DFT-r2SCAN predicts that Pd$_{2}$Zn (space group #62) has a ⟨V$_{Bader}$⟩(Pd) of 16.0 Å³ and a ⟨V$_{Bader}$⟩(Zn) of 10.9 Å³. r2SCAN+rVV10 predicts that C12H12N6O2 (space group P21/c) has an average volume per atom of 9 Å3/atom. DFT-r2SCAN gives Ca8Pd2Sn (space group C2/m) an elastic stiffness C11 of 54.8 GPa, an elastic stiffness C12 of 19.7 GPa, an elastic stiffness C13 of 21.2 GPa, an elastic stiffness C22 of 66.6 GPa, an elastic stiffness C23 of 15.5 GPa and an elastic stiffness C33 of 46.9 GPa. DFT-r2SCAN gives Mg$_{2}$B (space group #166) a worst-axis ρ$_{0λ}$ of 16.5 ×10⁻¹⁶ Ω m². DFT-r2SCAN gives Y$_{6}$InAl (space group #123) an EFG tensor eigenvalue V$_{zz}$ for In of 0.93 ×10²¹ V/m², an EFG asymmetry parameter η at the In site of 0.00, an In NQCC (absolute value) of 17.3 MHz, a highest-frequency In NQR line of 2.88 MHz, an EFG tensor eigenvalue V$_{zz}$ for Al of -0.19 ×10²¹ V/m² and an EFG asymmetry parameter η at the Al site of 0.00. DFT-r2SCAN predicts that Zr$_{2}$MnGe$_{2}$ (space group #127) has an ε″ (interband, 3 eV) of 14 and an ε″ (interband, 5 eV) of 11. DFT-r2SCAN predicts that Y$_{2}$Ir$_{5}$InB$_{2}$ (space group #127) has a formation energy per atom of -0.8 eV atom⁻¹. DFT-r2SCAN gives LaMgPdAg (space group #160) a ⟨V$_{Bader}$⟩(La) of 23.8 Å³, a ⟨V$_{Bader}$⟩(Mg) of 7.9 Å³, a ⟨V$_{Bader}$⟩(Pd) of 31.1 Å³ and a ⟨V$_{Bader}$⟩(Ag) of 29.1 Å³. r2SCAN+rVV10 gives CsLiNp2Te4 (space group Cmcm) a formation energy per atom of -1.4 eV atom⁻¹. DFT-r2SCAN predicts that CsPTeO5 (space group P-1) has a Bader partial charge averaged over Cs sites of 0.91 e, a Bader partial charge averaged over P sites of 3.85 e, a Bader partial charge averaged over Te sites of 2.47 e and a Bader partial charge averaged over O sites of -1.45 e. r2SCAN+U gives Ni$_{2}$PaTeO$_{8}$ (space group #65) an average volume per atom of 12 Å3/atom. DFT-r2SCAN gives Nb3Au (space group Pm-3n) an ε″ (interband, 3 eV) of 17 and an ε″ (interband, 5 eV) of 8.7.